Sc2SbTe (space group P63/mmc), (10-11) surface; r²SCAN+rVV10; γ_surf 1.0 J/m^2
TiMnGeO5(011) (space group P-1, #2); r²SCAN+U; γ_surf 1.0 J/m^2
V3TlO8(101) (space group P2_1/m, #11); r2SCAN meta-GGA (remark: perhaps lowered by a distortion); γ_surf 0.4 J/m^2
KCs2SbF6(110) (space group I4/m, #87); r²SCAN+rVV10; γ_surf 0.1 J/m^2
CoFe18Ho5As12(11-20) (space group P-62m, #189); r2SCAN meta-GGA (remark: perhaps lowered by a distortion); γ_surf 1.3 J/m^2
Zr2YB6(10-10) (space group P6/mmm, #191); r2SCAN meta-GGA; γ_surf 2.9 J/m^2
Fe3PdN (space group Pm-3m), (100) surface; r2SCAN meta-GGA; γ_surf 1.8 J/m^2
BiCu3La3Sb3(20-1) (space group C2, #5); r2SCAN meta-GGA; γ_surf 1.0 J/m^2
SnMgTl2Te4(100) (space group I-42m, #121); r²SCAN+rVV10; γ_surf 0.3 J/m^2
InCd(110) (space group P4/mmm, #123); r²SCAN+rVV10; γ_surf 0.6 J/m^2
LuHf3Be4Ge4 (space group P-6m2), (11-21) surface; DFT (PBEsol); γ_surf 2.0 J/m^2
ThRu4Sb2As10 (space group C2/m), (101) surface; r2SCAN meta-GGA; γ_surf 1.5 J/m^2
CdAgRbTe2(001) (space group Pnma, #62); r²SCAN+rVV10; γ_surf 0.4 J/m^2
Cs2ZnSnS4 (space group C2/c), (11-1) surface; r²SCAN+rVV10; γ_surf 0.3 J/m^2
V4Nb5O12(101) (space group Pmn2_1, #31); r²SCAN+U; γ_surf 1.7 J/m^2
ZnAu4Sr(21-32) (space group P-6m2, #187); r2SCAN meta-GGA; γ_surf 0.8 J/m^2
Zn3Te2S(201) (space group P2_1, #4); r2SCAN meta-GGA; γ_surf 0.3 J/m^2
HfSr2O4(100) (space group P4_2/ncm, #138); r2SCAN meta-GGA; γ_surf 1.1 J/m^2
SnAlF5(11-1) (space group P2_1/c, #14); r2SCAN meta-GGA; γ_surf 0.4 J/m^2
GeSiC2 (space group P-4m2), (001) surface; r²SCAN+rVV10 (remark: may be polar); γ_surf 2.7 J/m^2
ordered Nb3Sn0.25Ge0.75(02-21) (space group R-3c, #167); r2SCAN meta-GGA; γ_surf 2.1 J/m^2
AlZn2AgTe4(101) (space group I-42m, #121); r²SCAN+rVV10; γ_surf 0.5 J/m^2
Mg2Hg (space group P4/nmm), (110) surface; r2SCAN meta-GGA; γ_surf 0.7 J/m^2
Bi2Ti2O7 (space group P32), (01-11) surface; r2SCAN meta-GGA; γ_surf 0.9 J/m^2
V6Ni4Bi2Ag3NaO24(3-10) (space group P-1, #2); r²SCAN+U; γ_surf 0.6 J/m^2
Cu2CsBr3(311) (space group Cmcm, #63); r²SCAN+rVV10; γ_surf 0.3 J/m^2
ZnNiErSi2(131) (space group Cmmm, #65), spin-unpolarized; r2SCAN meta-GGA; γ_surf 1.3 J/m^2
Ta4TiHfO8N4(31-1) (space group P2_1, #4); r2SCAN meta-GGA; γ_surf 1.4 J/m^2
AlTiOs2(100) (space group Fm-3m, #225); r2SCAN meta-GGA; γ_surf 3.0 J/m^2
WOF4 (tungsten oxytetrafluoride) (space group I4/m, #87), (140) facet; r²SCAN+U+rVV10; γ_surf 0.1 J/m^2
TiZrBi2O7(101) (space group P4_1, #76); r2SCAN meta-GGA; γ_surf 1.0 J/m^2
PrOs2 (space group Fd-3m), (311) surface; r2SCAN meta-GGA; γ_surf 1.8 J/m^2